First-principles data

compound  space group  functional  remark  result
a-SiO$_{2}$/a-HfO$_{2}$ (oxide layer: 50% Al + 50% Mo)  -  r²SCAN  a learned potential made the glass  thickness added by the inserted layer 3.29 Å; formation energy E$_{f}$ per cation (crystalline oxide reference) 0.114 eV
KTaO$_{3}$/CaSnO$_{3}$ interface grown on GdScO$_{3}$(001)  -  a dielectric-dependent hybrid+SOC  -  E$_{v}$(KTaO$_{3}$) - E$_{v}$(CaSnO$_{3}$) 0.566 eV; calculated band gap E$_{g}$ of KTaO$_{3}$ 3.80 eV; calculated band gap E$_{g}$ of CaSnO$_{3}$ 4.93 eV
Cr$_{5}$V$_{3}$Ta$_{3}$Ti  Pm, #6  r²SCAN  -  ρ$_{calc}$ 9.90 g/cm^3; energy relative to competing phases 26 meV per atom; cohesive energy E$_{c}$ 5.05 eV per atom; DOS at E$_{F}$ 0.46 per eV per atom
orthorhombic Sr$_{2}$Nb$_{2}$O$_{7}$(010) with a tetragonal SnF$_{4}$(001) overlayer  -  r2SCAN+rVV10 with HSE06 band edges  -  E$_{v}$(SnF$_{4}$) - E$_{v}$(Sr$_{2}$Nb$_{2}$O$_{7}$) -4.57 eV; E$_{c}$(SnF$_{4}$) - E$_{c}$(Sr$_{2}$Nb$_{2}$O$_{7}$) -3.08 eV
InSe(0001) (P$\bar{6}$m2) covered by hexagonal CdS(10$\bar{1}$0)  -  r2SCAN+rVV10  -  work of interfacial separation 0.319 J/m²; shortest film–substrate distance 3.07 Å; interface dipole Δ 0.648 eV
I4/m CsAgO(110) on C2/c BiO2(100)  -  r2SCAN+rVV10  -  work of interfacial separation 0.636 J/m²; shortest film–substrate distance 2.22 Å; interface dipole Δ -1.25 eV
monoclinic Cu$_{2}$GeSe$_{3}$(010) with a cubic Si(110) overlayer  -  r2SCAN+rVV10 with HSE06 band edges  -  E$_{v}$(Si) - E$_{v}$(Cu$_{2}$GeSe$_{3}$) -0.412 eV; E$_{c}$(Si) - E$_{c}$(Cu$_{2}$GeSe$_{3}$) 0.220 eV
monoclinic Ta$_{2}$O$_{5}$(110) covered by TiO$_{2}$(110) (P4$_{2}$/mnm)  -  r2SCAN+rVV10  -  work of interfacial separation 0.827 J/m²; shortest film–substrate distance 1.76 Å; interface dipole Δ -0.141 eV